Computed values

* reaction Ti(N(CH3)2)3(Cp)* + H* → Ti(N(CH3)2)3* + CpH* on N/Ti-terminated TiN(100): harmonic transition-state theory on RPBE//rev-vdW-DF2 (remark: the path may rise further; a lower path, on which other bonds change too, may exist; only an estimate, as no saddle converged) base-10 logarithm of the per-site forward rate constant in s⁻¹ at 200 °C and unit coverages -6.0, base-10 logarithm of the per-site forward rate constant in s⁻¹ at 300 °C and unit coverages -2.5, base-10 logarithm of the per-site forward rate constant in s⁻¹ at 400 °C and unit coverages 0.0, base-10 logarithm of the per-site reverse rate constant in s⁻¹ at 300 °C and unit coverages -2.9
* the reaction BH3* + Cl* → BH2* + HCl* on Rh(111) precovered with 6.0 Cl per nm², 1.01 nm² cell: harmonic transition-state theory on RPBE//rev-vdW-DF2 (remark: the barrier may be too high, as the path starts above the reactants' lowest state; the layer rearranges into a higher form than its reference, and a lower one may exist; only an estimate, as no saddle converged) base-10 logarithm of the per-site forward rate constant in s⁻¹ at 200 °C and unit coverages 0.8, base-10 logarithm of the per-site forward rate constant in s⁻¹ at 300 °C and unit coverages 3.0, base-10 logarithm of the per-site forward rate constant in s⁻¹ at 400 °C and unit coverages 4.5, base-10 logarithm of the per-site reverse rate constant in s⁻¹ at 300 °C and unit coverages 4.6
* H loss from CH3C(CH3)NH* to give CH3C(CH3)N* and H* on the Si-terminated (10-11) facet of hexagonal-phase MoSi2: harmonic transition-state theory on RPBE//rev-vdW-DF2 log10 k_fwd (s⁻¹) at 200 °C 6.2, log10 k_fwd (s⁻¹) at 300 °C 7.8, log10 k_fwd (s⁻¹) at 400 °C 8.9, base-10 logarithm of the per-site reverse rate constant in s⁻¹ at 300 °C and unit coverages 2.3, log10 of the reaction probability per gas-surface collision at 300 °C -5.8
* reaction MoCp(CO)2* → Mo(CO)2* + (Cp)* on Mo(111): harmonic transition-state theory on RPBE//rev-vdW-DF2 (remark: DFT didn't follow the whole path) log10 k_fwd (s⁻¹) at 200 °C 2.4, log10 k_fwd (s⁻¹) at 300 °C 4.4, log10 k_fwd (s⁻¹) at 400 °C 5.8, base-10 logarithm of the per-site reverse rate constant in s⁻¹ at 300 °C and unit coverages 1.0
* Al(CH3)2Cl2* + Rh(CO)2* → Rh(CH3)(CO)2* + Al(CH3)Cl2* on RhAl(110) (Al/Rh termination): harmonic transition-state theory on optB88-vdW//rev-vdW-DF2 (remark: the same calculation in rev-vdW-DF2 missed its lab check on barriers; the saddle is only one stage's, and another may be higher; DFT didn't follow the whole path; the saddle is mainly another motion than the bond's breaking) base-10 logarithm of the per-site forward rate constant in s⁻¹ at 200 °C and unit coverages 2.3, base-10 logarithm of the per-site forward rate constant in s⁻¹ at 300 °C and unit coverages 3.8, base-10 logarithm of the per-site forward rate constant in s⁻¹ at 400 °C and unit coverages 4.8, base-10 logarithm of the per-site reverse rate constant in s⁻¹ at 300 °C and unit coverages 3.7
* SiHI3(a) → SiI3(a) + H(a) on the Si-terminated (110) face of Mo3Si: harmonic transition-state theory on r²SCAN+rVV10//rev-vdW-DF2 (remark: the same calculation in rev-vdW-DF2 missed its lab check on barriers; it probably has a faster way to split; only an estimate, as no saddle converged) log10 k_fwd (s⁻¹) at 200 °C 1.6, log10 k_fwd (s⁻¹) at 300 °C 3.6, log10 k_fwd (s⁻¹) at 400 °C 5.0, base-10 logarithm of the per-site reverse rate constant in s⁻¹ at 300 °C and unit coverages 2.4, log10 of the reaction probability per gas-surface collision at 300 °C 0.0
* reaction AlH2(acac)* → AlH(acac)* + H* on Al-terminated θ-CuAl2(001), acac: acetylacetonate: harmonic transition-state theory on RPBE//rev-vdW-DF2 (remark: the surface itself rearranges) log10 k_fwd (s⁻¹) at 200 °C 6.3, log10 k_fwd (s⁻¹) at 300 °C 7.5, log10 k_fwd (s⁻¹) at 400 °C 8.4, base-10 logarithm of the per-site reverse rate constant in s⁻¹ at 300 °C and unit coverages 7.4
* the reaction Mo(N(CH3)2)N* → MoN* + N(CH3)2* on Mo/N-terminated β-Mo2N(001): harmonic transition-state theory on rev-vdW-DF2 (remark: this method missed its lab check on barriers) log10 k_fwd (s⁻¹) at 200 °C 0.6, log10 k_fwd (s⁻¹) at 300 °C 2.7, log10 k_fwd (s⁻¹) at 400 °C 4.3, base-10 logarithm of the per-site reverse rate constant in s⁻¹ at 300 °C and unit coverages 9.5